Computed values

Within RPBE on rescaled r2SCAN geometries, a free-standing 1.5 nm diameter [100] nanowire of Os2Al3 (I4/mmm) (40 atoms per repeat, as Al24Os16, 300 K, current along the wire) (remark: not checked against measurements; functionals differ widely on its moments; its moments gain little, and may vanish with more k-points) is found to have a ballistic-limit conductance (chemical potential shift Δμ = -0.2 eV) of 15.2 G₀, a ballistic-limit conductance (chemical potential shift Δμ = -0.1 eV) of 14.2 G₀, a ballistic-limit conductance (chemical potential shift Δμ = +0.1 eV) of 13.6 G₀ and a ballistic-limit conductance (chemical potential shift Δμ = +0.2 eV) of 13.7 G₀. Within PBEsol + non-self-consistent spin-orbit coupling on rescaled r2SCAN geometries, a free-standing [0001] nanowire (d = 0.82 nm) of Pd2Al3 (#164) (longitudinal transport at 300 K, one 17-atom Al10Pd7 unit per period) (remark: not checked against measurements) is found to have a ballistic-limit conductance (chemical potential shift Δμ = -0.2 eV) of 4.64 G₀, a ballistic-limit conductance (chemical potential shift Δμ = -0.1 eV) of 2.67 G₀, a ballistic-limit conductance (chemical potential shift Δμ = +0.1 eV) of 5.80 G₀ and a ballistic-limit conductance (chemical potential shift Δμ = +0.2 eV) of 5.45 G₀. A free-standing 0.79 nm diameter [110] nanowire of OsSi (Pm-3m) (16 atoms per repeat, as Os8Si8, 300 K, current along the wire) was studied in RPBE on rescaled r2SCAN geometries (remark: not checked against measurements), where its Sharvin conductance equals 5.81 G₀, its ballistic conductance per unit cross-sectional area equals 0.902 ×10¹⁵ S/m², its specific ballistic conductance (G/A) divided by its bulk value equals 1.88, its fraction of bulk conductivity at the same constant scattering time equals 0.848 and its ratio of majority-spin to total ballistic conductance equals 42 %. A free-standing [001] nanowire (d = 1.23 nm) of TiSi2 (#63) (longitudinal transport at 300 K, one 30-atom Ti10Si20 unit per period) was studied in RPBE on rescaled r2SCAN geometries (remark: not checked against measurements), where its Sharvin conductance equals 4.78 G₀, its ballistic conductance per unit cross-sectional area equals 0.304 ×10¹⁵ S/m², its specific ballistic conductance (G/A) divided by its bulk value equals 0.832 and its fraction of bulk conductivity at the same constant scattering time equals 0.491. Within r2SCAN, a free-standing [100] nanowire (d = 1.17 nm) of AuAl2 (#225) (longitudinal transport at 300 K, one 36-atom Al24Au12 unit per period) (remark: not checked against measurements; partly reconstructed from the ideal cut) is found to have a Sharvin conductance of 7.31 G₀, a ballistic conductance per unit cross-sectional area of 0.524 ×10¹⁵ S/m², a specific ballistic conductance (G/A) divided by its bulk value of 0.714 and a fraction of bulk conductivity at the same constant scattering time of 0.261. A free-standing [110] nanowire (d = 1.05 nm) of HfN (#225) (longitudinal transport at 300 K, one 24-atom Hf12N12 unit per period) was studied in r2SCAN (remark: not checked against measurements; magnetic here, unlike the bulk, perhaps spuriously), where its ballistic-limit conductance (chemical potential shift Δμ = -0.2 eV) equals 4.07 G₀, its ballistic-limit conductance (chemical potential shift Δμ = -0.1 eV) equals 4.09 G₀, its ballistic-limit conductance (chemical potential shift Δμ = +0.1 eV) equals 3.70 G₀ and its ballistic-limit conductance (chemical potential shift Δμ = +0.2 eV) equals 4.02 G₀. Within r2SCAN, a free-standing [100] nanowire (d = 0.44 nm) of TaC (#225) (longitudinal transport at 300 K, one 6-atom Ta3C3 unit per period) (remark: not checked against measurements; very sensitive to the Fermi level; another spin state competes) is found to have a ballistic-limit conductance (chemical potential shift Δμ = -0.2 eV) of 1.00 G₀, a ballistic-limit conductance (chemical potential shift Δμ = -0.1 eV) of 1.00 G₀, a ballistic-limit conductance (chemical potential shift Δμ = +0.1 eV) of 2.05 G₀ and a ballistic-limit conductance (chemical potential shift Δμ = +0.2 eV) of 2.82 G₀. Within PBEsol on rescaled r2SCAN geometries, a free-standing [100] nanowire (d = 0.57 nm) of W2N (#141) (longitudinal transport at 300 K, one 9-atom W6N3 unit per period) (remark: not checked against measurements; partly reconstructed from the ideal cut) is found to have a Sharvin conductance of 1.01 G₀, a ballistic conductance per unit cross-sectional area of 0.313 ×10¹⁵ S/m², a specific ballistic conductance (G/A) divided by its bulk value of 0.341, a fraction of bulk conductivity at the same constant scattering time of 0.150 and a ratio of majority-spin to total ballistic conductance of 51 %. A free-standing [0001] nanowire (d = 1.25 nm) of Pt2Al3 (#164) (longitudinal transport at 300 K, one 40-atom Al24Pt16 unit per period) was studied in RPBE on rescaled r2SCAN geometries (remark: not checked against measurements), where its Sharvin conductance equals 7.11 G₀, its ballistic conductance per unit cross-sectional area equals 0.437 ×10¹⁵ S/m², its specific ballistic conductance (G/A) divided by its bulk value equals 1.36 and its fraction of bulk conductivity at the same constant scattering time equals 0.670. Within RPBE on rescaled r2SCAN geometries, a free-standing [111] nanowire (d = 1.3 nm) of RhSi (#198) (longitudinal transport at 300 K, one 84-atom Rh42Si42 unit per period) (remark: not checked against measurements; partly reconstructed from the ideal cut) is found to have a Sharvin conductance of 2.14 G₀, a ballistic conductance per unit cross-sectional area of 0.122 ×10¹⁵ S/m², a specific ballistic conductance (G/A) divided by its bulk value of 1.16 and a fraction of bulk conductivity at the same constant scattering time of 0.390. A free-standing [110] nanowire (d = 0.46 nm) of Al2Sc (#227) (longitudinal transport at 300 K, one 5-atom Al3Sc2 unit per period) was studied in RPBE on rescaled r2SCAN geometries (remark: not checked against measurements), where its ballistic-limit conductance (chemical potential shift Δμ = -0.2 eV) equals 1.12 G₀, its ballistic-limit conductance (chemical potential shift Δμ = -0.1 eV) equals 0.969 G₀, its ballistic-limit conductance (chemical potential shift Δμ = +0.1 eV) equals 1.33 G₀ and its ballistic-limit conductance (chemical potential shift Δμ = +0.2 eV) equals 1.31 G₀. Within PBEsol + non-self-consistent spin-orbit coupling on rescaled r2SCAN geometries, a free-standing [001] nanowire (d = 0.77 nm) of Al3Hf (#139) (Al3Ti-type (D022), 24 atoms per axial period, composition Al18Hf6, 300 K, transport along the wire) (remark: not checked against measurements; partly reconstructed from the ideal cut; functionals differ widely on its moments; its moments gain little, and may vanish with more k-points; very sensitive to the Fermi level) is found to have a Sharvin conductance of 2.45 G₀, a ballistic conductance per unit cross-sectional area of 0.412 ×10¹⁵ S/m², a specific ballistic conductance (G/A) divided by its bulk value of 0.875 and a fraction of bulk conductivity at the same constant scattering time of 0.344. Within r2SCAN on rescaled PBEsol geometries, a free-standing [10-10] nanowire (d = 1.19 nm) of Co (#194) (longitudinal transport at 300 K, 46 atoms per period) (remark: not checked against measurements; a lower magnetic state may have been missed) is found to have a ballistic-limit conductance (chemical potential shift Δμ = -0.2 eV) of 12.8 G₀, a ballistic-limit conductance (chemical potential shift Δμ = -0.1 eV) of 12.6 G₀, a ballistic-limit conductance (chemical potential shift Δμ = +0.1 eV) of 12.0 G₀ and a ballistic-limit conductance (chemical potential shift Δμ = +0.2 eV) of 12.2 G₀. Within RPBE on rescaled r2SCAN geometries, a free-standing [001] nanowire (d = 0.85 nm) of Ta2Si (#140) (longitudinal transport at 300 K, one 18-atom Ta12Si6 unit per period) (remark: not checked against measurements; functionals differ widely on its moments) is found to have a ballistic-limit conductance (chemical potential shift Δμ = -0.2 eV) of 3.09 G₀, a ballistic-limit conductance (chemical potential shift Δμ = -0.1 eV) of 2.73 G₀, a ballistic-limit conductance (chemical potential shift Δμ = +0.1 eV) of 2.41 G₀ and a ballistic-limit conductance (chemical potential shift Δμ = +0.2 eV) of 2.62 G₀. A free-standing [110] nanowire (d = 0.56 nm) of PtAl2 (#225) (longitudinal transport at 300 K, one 6-atom Al4Pt2 unit per period) was studied in RPBE on rescaled r2SCAN geometries (remark: not checked against measurements; partly reconstructed from the ideal cut; very sensitive to the Fermi level), where its Sharvin conductance equals 3.42 G₀, its ballistic conductance per unit cross-sectional area equals 1.05 ×10¹⁵ S/m², its specific ballistic conductance (G/A) divided by its bulk value equals 1.21 and its fraction of bulk conductivity at the same constant scattering time equals 0.693. Within RPBE on rescaled r2SCAN geometries, a free-standing [001] nanowire (d = 0.45 nm) of Pt2Si (#139) (longitudinal transport at 300 K, one 6-atom Pt4Si2 unit per period) (remark: not checked against measurements; partly reconstructed from the ideal cut) is found to have a ballistic-limit conductance (chemical potential shift Δμ = -0.2 eV) of 0.999 G₀, a ballistic-limit conductance (chemical potential shift Δμ = -0.1 eV) of 0.973 G₀, a ballistic-limit conductance (chemical potential shift Δμ = +0.1 eV) of 2.79 G₀ and a ballistic-limit conductance (chemical potential shift Δμ = +0.2 eV) of 3.97 G₀. Within RPBE on rescaled r2SCAN geometries, a free-standing 0.96 nm diameter [100] nanowire of OsAl (Pm-3m) (16 atoms per repeat, as Al8Os8, 300 K, current along the wire) (remark: not checked against measurements; partly reconstructed from the ideal cut) is found to have a Sharvin conductance of 11.1 G₀, a ballistic conductance per unit cross-sectional area of 1.17 ×10¹⁵ S/m², a specific ballistic conductance (G/A) divided by its bulk value of 0.949 and a fraction of bulk conductivity at the same constant scattering time of 0.536. A free-standing [100] nanowire (d = 1.65 nm) of NbAs (#109) (longitudinal transport at 300 K, one 42-atom Nb21As21 unit per period) was studied in PBEsol on rescaled r2SCAN geometries (remark: not checked against measurements; partly reconstructed from the ideal cut; its moments gain little, and may vanish with more k-points), where its Sharvin conductance equals 7.24 G₀, its ballistic conductance per unit cross-sectional area equals 0.266 ×10¹⁵ S/m², its specific ballistic conductance (G/A) divided by its bulk value equals 4.89, its fraction of bulk conductivity at the same constant scattering time equals 1.54 and its ratio of majority-spin to total ballistic conductance equals 48 %.